Formula  Space group  System  Functional  Remark  Result
Be3HgTeS3  R3m  -  r2SCAN  -  heat of formation -0.68 eV atom⁻¹
ordered CdS0.5Se0.5(010) surface  Pmmn  film thickness 11.0 Å  r2SCAN+rVV10  doubtful: it includes the strain energy of another functional's geometry  γ_surf 0.51 J/m²
BeCu2SiTe4  I-42m  Zn incorporated on the Cu sublattice (Zn(Cu)), on 1 of 8 sublattice sites  r2SCAN+rVV10  -  substitution energy E_sub 0.17 eV
Ba4SiGe3N8  P-4  -  PBEsol+D3(BJ)  doubtful: it includes the strain energy of another functional's geometry  heat of formation -0.82 eV atom⁻¹
tetragonal BaO2  I4/mmm  Al substituting for O, 1 in 32  SCAN+rVV10  doubtful: it includes the strain energy of another functional's geometry  substitution energy E_sub 4.92 eV
Ag2Se3STa2O14  Pm  -  rev-vdW-DF2  -  computed VBM–CBM gap 2.15 eV
La3Ru  Pnma  Co substituting for Ru, 1 in 8  HSE06  -  density of electronic states g(E) within roughly 0.4 eV on either side of the Fermi level 0.857 states/eV per atom
HfTaS2Se2  P3m1  neutral antisite Se on the S sublattice (Se(S)) (next to 3 Ta), 24-site supercell  mBEEF  -  density of electronic states g(E) within roughly 0.4 eV on either side of the Fermi level 0.329 states/eV per atom